{"compound": "Al3PAs2", "space_group": "Imm2", "method": "rSCAN", "remark": "doubtful", "mean electron effective mass [m_e]": 0.32}
{"compound": "Ag2ZnHfTe4", "space_group": "I-42m", "method": "HSE06", "mean electron effective mass [m_e]": 0.51}
{"compound": "KTl2TaO4", "space_group": "Cm", "method": "PBEsol", "mean electron effective mass [m_e]": 0.71}
{"compound": "Na2LiNb3O6", "space_group": "Cm", "method": "r2SCAN+D3(BJ)-ATM", "remark": "doubtful", "mean electron effective mass [m_e]": 1.31}